Computed values

We ran r2SCAN on an O vacancy filled by one H in amorphous In-Ga-Zn oxide, In:Ga:Zn atomic ratio 2:1:3 (averaged over sites, Fermi level at EC, chemical potentials from ½O₂ and ½H₂) (remark: a learned potential made the glass; not checked against measurements; some of its traps are shallow in r2SCAN, and may ionise in a larger cell) and found that its formation energy of the defect in the -1 charge state is 4.88 eV.
When CCCC/RhSi(011) (MnP-type, Si-terminated, axes b < a < c) is calculated with optB88-vdW//rev-vdW-DF2 (remark: the same calculation in rev-vdW-DF2 missed its lab check), the formation energy relative to CH₄(g) and H₂(g) is 7.97 eV.
We ran rev-vdW-DF2 on the cyclo[C(CH₂CH₃)(SiH₂)CHCHCHCH] ring on Ni-terminated Ni₂Si(100), δ phase, axes ordered b < a < c (remark: this method missed its lab check) and found that its formation energy relative to CH₄(g), SiH₄(g) and H₂(g) is 4.22 eV.
We ran r2SCAN on the N_O defect in a-In-Zn-O (In/Zn = 1/1) (averaged over sites, Fermi level at EC, chemical potentials from ½N₂ and ½O₂) (remark: a learned potential made the glass; not checked against measurements, and a related check on crystals missed; a single hole may be bound too weakly) and found that its formation energy of the defect in the 0 charge state is 4.60 eV.
When the CH₃CH₂C adsorbate on the Ni/Si-terminated NiSi(111) facet is calculated with optB88-vdW//rev-vdW-DF2 (remark: the same calculation in rev-vdW-DF2 missed its lab check), the formation energy relative to CH₄(g) and H₂(g) is 2.07 eV.
When O interstitial near the amorphous Al₂O₃/amorphous InGaZn₄O₇ interface (0.6 Å into the amorphous InGaZn4O7 from interface 2, bonded to 1 In + 1 O + 1 Zn at charge 0, bonded to 1 Al + 2 In + 1 Zn at charge -2, Fermi level at the VBM of amorphous InGaZn4O7, against O2 molecules) is calculated with HISS (remark: one site in one model; not converged with the cell's size; not checked against measurements), the formation energy, charge state -1 is 3.07 eV and the formation energy, charge state -2 is 4.98 eV.
We ran optB88-vdW//rev-vdW-DF2 on CH₃C adspecies on the Si-terminated (011) surface of PtSi (cell axes b < a < c) (remark: the same calculation in rev-vdW-DF2 missed its lab check; the surface itself rearranges) and found that its formation energy relative to CH₄(g) and H₂(g) is 2.39 eV.
We ran optB88-vdW//rev-vdW-DF2 on adsorbed CH₃C(CH₂)N on ε-TaN(101̄1) (N termination) (remark: the same calculation in rev-vdW-DF2 missed its lab check) and found that its formation energy relative to CH₄(g), NH₃(g) and H₂(g) is 0.48 eV.
When CH₃C(C)CHCC on Ru(0001) is calculated with RPBE//rev-vdW-DF2 (remark: the same calculation in rev-vdW-DF2 missed its lab check), the formation energy relative to CH₄(g) and H₂(g) is 7.53 eV.
We ran RPBE//rev-vdW-DF2 on CH₂C(O)CHC(CH)O on Mo(321) (remark: the same calculation in rev-vdW-DF2 missed its lab check) and found that its formation energy relative to CH₄(g), H₂O(g) and H₂(g) is 5.23 eV.
We ran rev-vdW-DF2 on cyclo[CH(SiCl)CHCHCHCH] adsorbate on the Si-terminated (101̄2) surface of NbSi₂ (remark: this method missed its lab check) and found that its formation energy with HCl(g), SiH₄(g), CH₄(g) and H₂(g) as reference species is 3.70 eV.
We ran r²SCAN+rVV10//rev-vdW-DF2 on CH₃COH on Rh(111) (remark: the same calculation in rev-vdW-DF2 missed its lab check; the slab's lower magnetic state isn't used) and found that its formation energy relative to CH₄(g), H₂O(g) and H₂(g) is 1.61 eV.
We ran RPBE//rev-vdW-DF2 on AlH on the Al-terminated (001) surface of θ-phase CuAl₂ (remark: the same calculation in rev-vdW-DF2 missed its lab check) and found that its ΔEf vs. Al(s) and H₂(g) is 0.04 eV.
When the O-site F dopant in a-InGaZnO₄ (EF = E_CBM, chemical potentials from ½F₂ and ½O₂, O site with bonds of 1.89 Å to Ga, 2.07 and 2.15 Å to Zn and 2.13 Å to In before substitution) is calculated with HSE06 (remark: a learned potential made the glass; not checked against measurements; one site in one model), the formation energy of the defect in the +1 charge state is -0.98 eV.
We ran HSE06 (relaxed in HSE06) on F interstitial in 1:1:2 (In:Ga:Zn) amorphous In-Ga-Zn oxide (fluoride when the charge is -1, F bridging Zn, Zn and In at 2.00, 2.39 and 2.49 Å respectively, Fermi level at the CB minimum, μ_F taken from ½F₂) (remark: a learned potential made the glass; not checked against measurements; one site in one model) and found that its formation energy of the defect in the -1 charge state is -3.02 eV.
We ran rev-vdW-DF2 on CH(ads) on CoSi₂(111) with Si termination and a precoverage of 13.5 Si/nm² (1.12 nm² of surface per periodic cell) (remark: this method missed its lab check on clean surfaces) and found that its formation energy relative to CH₄(g) and H₂(g) is 0.82 eV and its adsorption energy relative to that on the clean surface (positive = destabilized) is -1.07 eV.
We ran RPBE//rev-vdW-DF2 on Mo(CO)₂ adsorbed on the (110) facet of Mo₃Si with Si as the terminating layer (remark: the same calculation in rev-vdW-DF2 missed its lab check) and found that its E_form using solid Mo and CH₄, H₂O and H₂ gases as references is 3.64 eV.
We ran r²SCAN+rVV10//rev-vdW-DF2 on CH2CH adsorbed on Mo/N-terminated β-Mo2N(001) (remark: the same calculation in rev-vdW-DF2 missed its lab check) and found that its formation energy relative to CH₄(g) and H₂(g) is 1.47 eV.
We ran r²SCAN+rVV10//rev-vdW-DF2 on cyclo[CH(SiCl)CHCHCHCH] adsorbed on Si/Ti-terminated C54-TiSi2(131) (axes a < b < c) (remark: the same calculation in rev-vdW-DF2 missed its lab check; some starts fell apart, so it may be short-lived) and found that its formation energy with HCl(g), SiH₄(g), CH₄(g) and H₂(g) as reference species is 3.73 eV.
When CH3NC(CH3)NCH adsorbed on Ir(111) is calculated with optB88-vdW//rev-vdW-DF2 (remark: the same calculation in rev-vdW-DF2 missed its lab check), the formation energy relative to CH₄(g), NH₃(g) and H₂(g) is 3.46 eV.
We ran r²SCAN+rVV10//rev-vdW-DF2 on Cp adsorbed on Al/Ni-terminated NiAl(110) precovered with 2.1 I per nm² (0.94 nm² of surface per periodic cell) (remark: the same calculation in rev-vdW-DF2 missed its lab check on clean surfaces) and found that its formation energy relative to CH₄(g) and H₂(g) is 5.76 eV and its adsorption energy relative to that on the clean surface (positive = destabilized) is -0.14 eV.
We ran HISS on near-interface oxygen vacancy in a-HfO₂/a-InGaZn₄O₇ (4-coordinated site (all Hf) in a-HfO₂, 5.5 Å away from interface 2, EF at the top of the a-InGaZn₄O₇ valence band, μ set by molecular O₂) (remark: one site in one model; not checked against measurements) and found that its formation energy, charge state 0 is 6.52 eV.
We ran HSE06 on interstitial H near the interface between nitrided SiO₂ and the polar faces of 4H-SiC (1.1 Å into the amorphous SiO2 from interface 1, the Si face, (0001), of 4H-SiC against nitrided SiO2, bonded to 1 C at charge +2, bonded to 1 Si at charge -1, Fermi level at the VBM of 4H-SiC, against H2 molecules) (remark: one site in one model; includes a wider rearrangement of the stack; not checked against measurements) and found that its formation energy, charge state +2 is -2.03 eV.
When fluorine incorporated in place of oxygen in an amorphous oxide of In, Ga and Zn in the atomic ratio 1:4:1 (averaged over sites, Fermi level at EC, chemical potentials from ½F₂ and ½O₂) is calculated with r2SCAN (remark: a learned potential made the glass; not checked against measurements; some of its traps are shallow in r2SCAN, and may ionise in a larger cell), the formation energy of the defect in the -1 charge state is 0.68 eV.
When the N_O defect in a-In-Zn-O (In/Zn = 2/1) (O site with In nearest neighbors at 2.05, 2.10, 2.20 and 2.34 Å before doping, EC − EF = 0, energies referred to ½N₂ and ½O₂) is calculated with DD-PBE0 (remark: a learned potential made the glass; not checked against measurements, and a related check on crystals missed; a single hole may be bound too weakly; one site in one model), the formation energy of the defect in the 0 charge state is 5.17 eV.
We ran optB88-vdW//rev-vdW-DF2 on Ta(CH₃NCH₂)(N(CH₃)₂) on the Si-terminated TaSi₂(101̄2) surface (remark: the same calculation in rev-vdW-DF2 missed its lab check) and found that its E_form using solid Ta and CH₄, NH₃ and H₂ gases as references is 1.84 eV.
We ran r2SCAN on an interstitial N₂ molecule in amorphous In-Ga-Zn oxide (In:Ga:Zn = 1:1:4) (site beside a cavity, molecular N₂ when q = 0, no metal–N bond at either end, n-type limit with EF at the CBM, vs. N₂ gas) (remark: a learned potential made the glass; not checked against measurements; without dispersion; one site in one model) and found that its formation energy of the defect in the 0 charge state is 0.30 eV.
We ran r²SCAN+rVV10//rev-vdW-DF2 on SiHI adspecies on the Si termination of tetragonal MoSi₂(112) (remark: the same calculation in rev-vdW-DF2 missed its lab check) and found that its formation energy relative to SiH₄(g), HI(g) and H₂(g) is -1.66 eV.
When interstitial Cl in amorphous In-Ga-Zn oxide (In:Ga:Zn = 5:1:6) (at a site where it rests at charge -1 as a chloride ion, with Cl bonded to Zn at 2.33 Å, Zn at 2.47 Å, Zn at 2.65 Å, Fermi level at the conduction band minimum, against ½Cl2) is calculated with DD-PBE0 (remark: a learned potential made the glass; not checked against measurements; one site in one model), the formation energy of the defect in the -1 charge state is -0.60 eV.
When F interstitial in 3:1:1 (In:Ga:Zn) amorphous In-Ga-Zn oxide (fluoride site at q = -1, F–In bond lengths 2.20 and 2.26 Å, Fermi level at the CBM, referenced to ½F₂) is calculated with r2SCAN (remark: a learned potential made the glass; not checked against measurements; one site in one model), the formation energy of the defect in the -1 charge state is -3.48 eV.
When atomic Co adsorbed on Co/Si-terminated CoSi(100) precovered with 9.4 SiCl per nm² (1.17 nm² of surface per periodic cell) is calculated with RPBE//rev-vdW-DF2 (remark: the same calculation in rev-vdW-DF2 missed its lab check on clean surfaces), the ΔEf (reference: Co(s)) is -0.46 eV and the adsorption energy relative to that on the clean surface (positive = destabilized) is -1.42 eV.
When interstitial F in amorphous In-Ga oxide (In:Ga = 1:5) (at a site where it rests at charge -1 as a fluoride ion, with F bonded to Ga at 1.95 Å, In at 2.16 Å, Fermi level at the conduction band minimum, against ½F2) is calculated with HSE06 (remark: a learned potential made the glass; not checked against measurements; one site in one model), the formation energy of the defect in the -1 charge state is -3.75 eV.